| formula | case | method | remark | isotropic hyperfine coupling constant of ¹⁷⁷Hf [MHz] | ¹⁷⁷Hf anisotropic hyperfine parameter b (A∥ = a + 2b) [MHz] |
|---|---|---|---|---|---|
| monoclinic HfO₂ | Al-Ta pair (Al(Hf)–Ta(Hf)), charge -1, spin 1/2, about C1 symmetry, nucleus: Hf with 7 O at 2.04 to 2.27 Å, 3.45 Å from the atom with the most spin | r2SCAN on HSE06 geometries | hardly checked against measurements for such a metal; the isotropic part lacks core polarization | 6.77 | 0.36 |